First-principles data

Al2AgCo (space group Fm-3m) by EAM (force field) (remark: without LO-TO splitting) => maximum zone-center phonon frequency (no LO-TO splitting) 218 cm⁻¹
SrCu2GeS4 (space group I-42m) by PBEsol => enthalpy of formation -0.79 eV atom⁻¹
ZnYSb (space group P6_3/mmc) by TM => N(E) within ~0.4 eV of EF 0.551 states/eV per atom
TaS3 (space group P2_1/m) by rVV10 (remark: doubtful) => N(E) within ~0.4 eV of EF 0.248 states/eV per atom